1. Ge₂Sc₂Se₅ (P-3m1, #164), two-dimensional (2D) nanosheet, layer count 1: rev-vdW-DF2 ⟨dNN⟩ 2.720 Å, vertical distance between the top and bottom atoms 12.82 Å, a-axis lattice constant 3.917 Å
2. PbSb₂O₆ (P-31m, #162), (11-20) surface plane, 5.4 Å thick layer: PBE ⟨dNN⟩ 1.990 Å, distance between the top and bottom atomic planes of the slab 4.240 Å, minimum nearest-neighbour distance 1.875 Å
3. BaNi₂PAs (I4mm, #107), (100) surface plane, 4.0 Å thick layer: PBEsol ⟨dNN⟩ 2.354 Å, distance between the top and bottom atomic planes of the slab 3.656 Å, minimum nearest-neighbour distance 2.144 Å
4. beta-MgPd3 (Pm-3m), (111) surface, 9.0 Å film: PBEsol ⟨dNN⟩ 2.739 Å, distance between the top and bottom atomic planes of the slab 6.775 Å, minimum nearest-neighbour distance 2.729 Å
5. Zr₂RuFeSe₂ (R3m, #160), (11-20) surface plane, 6.3 Å thick layer: PBE (remark: doubtful) ⟨dNN⟩ 2.480 Å, distance between the top and bottom atomic planes of the slab 4.388 Å, minimum nearest-neighbour distance 2.406 Å
6. GeTe (Pnma, #62), (001) surface plane, 4.3 Å thick layer: PBE ⟨dNN⟩ 2.789 Å, distance between the top and bottom atomic planes of the slab 2.313 Å, minimum nearest-neighbour distance 2.789 Å
7. PbBi (P4/mmm, #123), (110) surface plane, 10.0 Å thick layer: PBE ⟨dNN⟩ 3.392 Å, distance between the top and bottom atomic planes of the slab 7.320 Å, minimum nearest-neighbour distance 3.345 Å
8. fluorite-type NiSi₂, (111) surface plane, 6.2 Å thick layer: PBEsol ⟨dNN⟩ 2.305 Å, distance between the top and bottom atomic planes of the slab 4.390 Å, minimum nearest-neighbour distance 2.303 Å